{"compound": "intermetallic Nb2Au", "space_group": "P4/nmm", "system": "(100) surface plane, 8.4 Å thick layer", "method": "DFT (LDA)", "remark": "doubtful: it includes the strain energy of another functional's geometry", "surface formation energy [J/m2]": 2.61}
{"compound": "La4Sc", "space_group": "I4/mmm", "system": "(101) surface, 7.2 Å film", "method": "hybrid DFT (HSE06)", "remark": "doubtful: it includes the strain energy of another functional's geometry", "surface formation energy [J/m2]": 0.91}
{"compound": "AuCu2Zn", "space_group": "I-4m2", "system": "(100) surface, 5.6 Å film", "method": "DFT (r2SCAN)", "surface formation energy [J/m2]": 1.39}
{"compound": "magnesium nickel oxide (Mg4NiO5)", "space_group": "C2/m", "system": "(100) surface plane, 12.8 Å thick layer", "method": "DFT (r2SCAN)", "surface formation energy [J/m2]": 3.43}